We ran r²SCAN + spin-orbit coupling on Co5Pd [C2/m] and found that its magnetocrystalline anisotropy constant is 0.073 MJ/m³ and its anisotropy energy E_ani is 0.0063 meV per magnetic atom. We ran DFT-r2SCAN on YRuIr2B [P4/mmm, #123] and found that its EFG V_zz (Ir) is -15.1 ×10²¹ V/m², its (V_xx − V_yy)/V_zz at the Ir site is 0.73, its unsigned quadrupole coupling constant (QCC) of Ir is 297 MHz, its max. NQR freq. (Ir) is 161 MHz and its EFG V_zz (B) is 0.11 ×10²¹ V/m². We ran r²SCAN + spin-orbit coupling on WNiP2 [P63/mmc, #194] (remark: The undoped crystal's own electrons and holes change the coefficient by 10 μV/K or more up to 10²¹ per cm³ at 300 K, up to 10²¹ at 600 K and up to 10²¹ at 900 K, and the second set's often at heavier doping and lower temperature too. Those values, of which some even have their sign reversed, hang on the overlap, and on giving electrons and holes the same relaxation time. r2SCAN can close a real gap. HSE06 gives these bands no gap) and found that its S (undoped, τ ∝ 1/DOS, 300 K) is 3 μV/K and its S (undoped, τ ∝ 1/DOS, 600 K) is 8 μV/K. We ran r²SCAN+rVV10 on K2MgBr6 [C2/m, #12] and found that its visible light transmittance of a 10 nm film is 83 %. We ran DFT-r2SCAN on KFeGe2O6 [C2/c, #15] and found that its Néel temperature T_N is 30 K, its mean-field critical temperature is 138 K and its asymptotic Curie temperature is -185 K. When Y4Co4Ga [C2/m, #12] is calculated with r²SCAN + spin-orbit coupling, the magnetocrystalline anisotropy constant is 0.35 MJ/m³, the anisotropy energy E_ani is 0.095 meV per magnetic atom, the magnetic anisotropy field H_K is 3.9 T, the magnetic hardness parameter is 2.98 and the theoretical maximum energy product is 10 kJ/m³. We ran DFT-r2SCAN on TiAuB [Cmcm, #63] and found that its unsigned quadrupole coupling constant (QCC) of Au is 163 MHz, its max. NQR freq. (Au) is 81.7 MHz and its (V_xx − V_yy)/V_zz at the B site is 0.43. We ran LAK on rock-salt LiBr [Fm-3m] and found that its TO(Γ) frequency is 126 cm^-1. Measurements on it find a zone-centre TO phonon of 170.9 cm⁻¹ (300 K). We ran HSE06 + spin-orbit coupling on electrons in the conduction band of LaSc(BO3)2 [R-3, #148] and found that its thermoelectric power (TEP) at 900 K with doping of 1e+18 per cubic centimetre is -783 μV/K, its thermoelectric power (TEP) at 900 K with doping of 1e+19 per cubic centimetre is -585 μV/K, its thermoelectric power (TEP) at 900 K with doping of 1e+20 per cubic centimetre is -387 μV/K and its thermoelectric power (TEP) at 900 K with doping of 1e+21 per cubic centimetre is -193 μV/K. When KRuV2O8 [C2/m, #12] is calculated with DFT-r2SCAN, the separation of the two highest valence bands in the VBM spin channel is 0.02 eV. We ran DFT-r2SCAN on a V_Zr^{0} center in CaZrGeO5 [P-1, #2] (site 1b at 0 0 0.5, Zr-rich) and found that its E_form is 16.2 eV. We ran r²SCAN + spin-orbit coupling on La2MnCuAs2O2 [P-4m2, #115] and found that its magnetocrystalline anisotropy constant is -0.12 MJ/m³ and its anisotropy energy E_ani is -0.11 meV per magnetic atom. We ran HSE06 + spin-orbit coupling on BiScS3 [P21/m] and found that its conductivity-to-relaxation-time ratio (undoped, most conductive direction, 600 K) is 1.6e-05 ×10¹⁸ per Ω m s, its second-largest eigenvalue of the σ/τ tensor at zero doping and 600 K is 1.2e-05 ×10¹⁸ per Ω m s and its smallest principal value of intrinsic σ/τ at 600 K is 3e-06 ×10¹⁸ per Ω m s. When Zr3TaFe4 [P4/mmm, #123] is calculated with r²SCAN + spin-orbit coupling, the magnetocrystalline anisotropy constant is 1.08 MJ/m³. We ran DFT-r2SCAN on K2RaIrO4 [I-4m2, #119] and found that its (V_xx − V_yy)/V_zz at the O site is 0.07. We ran DFT-r2SCAN on KLi6IrO6 [R-3m, #166] and found that its EFG V_zz (Ir) is 28.9 ×10²¹ V/m², its (V_xx − V_yy)/V_zz at the Ir site is 0.02, its unsigned quadrupole coupling constant (QCC) of Ir is 571 MHz and its max. NQR freq. (Ir) is 285 MHz. We ran r²SCAN shifted to the HSE06 gap on NiCN2 [P63/mmc] and found that its constringence is 12. We ran DFT-r2SCAN on Ca5PtAu2 [Pbam, #55] and found that its EFG V_zz (Pt) is -17.5 ×10²¹ V/m², its (V_xx − V_yy)/V_zz at the Pt site is 0.32, its EFG V_zz (Au) is 6.08 ×10²¹ V/m², its (V_xx − V_yy)/V_zz at the Au site is 0.33, its unsigned quadrupole coupling constant (QCC) of Au is 80.5 MHz and its max. NQR freq. (Au) is 41.0 MHz. We ran r²SCAN with HSE06 band edges on a Ca_Ba center in Ba2CaTeO6 [Fm-3m, #225] (in the growth that favours it most) and found that its formation energy ΔE_f with the Fermi level at the center of the bandgap is 0.96 eV. We ran r²SCAN+U on Ca2EuP2 [P-3m1] and found that its asymptotic Curie temperature is 5.2 K. We ran r²SCAN + spin-orbit coupling on p-type transport in BaSn2S5 [Pccn, #56] and found that its maximum power factor per unit relaxation time (PF/τ) at room temperature is 14 ×10¹⁰ W/(m K² s), its maximum power factor per unit relaxation time (PF/τ) at 600 K is 18 ×10¹⁰ W/(m K² s) and its maximum power factor per unit relaxation time (PF/τ) at 900 K is 19 ×10¹⁰ W/(m K² s). We ran r²SCAN + spin-orbit coupling on p-type transport in Sr2CuZn2P3 [P63/mmc, #194] (remark: The undoped crystal's own electrons and holes change the coefficient by 10 μV/K or more up to 10¹⁹ per cm³ at 600 K and up to 10²⁰ at 900 K, and the second set's often at heavier doping and lower temperature too. Those values hang on the gap, and on giving electrons and holes the same relaxation time. r2SCAN usually makes a gap too narrow. HSE06 gives these bands a gap of 0.81 eV) and found that its maximum power factor per unit relaxation time (PF/τ) at room temperature is 8.2 ×10¹⁰ W/(m K² s), its maximum power factor per unit relaxation time (PF/τ) at 600 K is 19 ×10¹⁰ W/(m K² s) and its maximum power factor per unit relaxation time (PF/τ) at 900 K is 27 ×10¹⁰ W/(m K² s). We ran r²SCAN+rVV10 on AgAuSe [Cc, #9] and found that its EFG V_zz (Au) is -41.3 ×10²¹ V/m², its (V_xx − V_yy)/V_zz at the Au site is 0.14, its unsigned quadrupole coupling constant (QCC) of Au is 546 MHz and its max. NQR freq. (Au) is 274 MHz. We ran r²SCAN with HSE06 band edges on Co on Al's site in AgCd2AlO4 [I-42m] (in equilibrium with the phases into which the crystal would decompose) and found that its formation energy ΔE_f with the Fermi level at the center of the bandgap is 0.39 eV.